formula	space group	case	theory	remark	calculated energy band gap [eV]
orthorhombic Rb$_{3}$SbO$_{4}$	Imm2, #44	-	WC	-	2.51
rhombohedral Cd$_{2}$Zn$_{3}$S$_{2}$Te$_{3}$	R3m, #160	(0001)-plane biaxial strain: -1%	DFT-PBEsol	-	0.00
monoclinic C$_{2}$H$_{12}$F$_{6}$N$_{2}$Si	C2/c, #15	at 3 gigapascals	HSE06+D3(BJ)	doubtful: this method may have relaxed the cell to another structure than the given one	9.37
ZrTiTe6	P-1	-	HISS	-	0.00